Crystal, Space group, Theory, Bulk over shear modulus, Longitudinal sound speed [km/s], Transverse sound speed [km/s], Mean sound speed [km/s], Debye temperature [K], Minimum lattice thermal conductivity [W/(m K)]
Hf1 O6 Pt2, #162, r2SCAN, 2.31, 5.80, 3.04, 3.40, 450, 1.3